First-principles data

Compound; Space group; System; Functional; Remark; E_surf [J/m^2]
MgLaCu2Al; I-4m2; (100) surface, 6.2 Å film; DFT (LDA); doubtful: it includes the strain energy of another functional's geometry; 1.23
Ag2Cu3(100) slab; P4/mmm; slab thickness = 4.2 Å; DFT-PBEsol; -; 1.52
WMo2Ge6; Fmmm; (010) surface, 8.2 Å film; r2SCAN+rVV10; doubtful: it includes the strain energy of another functional's geometry; 1.81
Ti2Ni2GeSi(010) slab; Pmc21; slab thickness = 14.0 Å; r2SCAN+rVV10; -; 2.74
TaNbNi2Al4(010) slab; Cm; slab thickness = 9.4 Å; DFT-r2SCAN; -; 1.94
Ti2NbSn(001) slab; Cmcm; slab thickness = 9.4 Å; DFT-r2SCAN; -; 1.84
HgZn4S2Te3; R3m; (11-20) surface, 8.3 Å film; r2SCAN+rVV10; -; 0.27
TaWN(11-20) slab; P3m1; slab thickness = 7.6 Å; DFT-r2SCAN; -; 2.38